r²SCAN run on Ac2MgGeO6 (R32), (11-20) surface finished: surface formation energy = 1.4 J m-2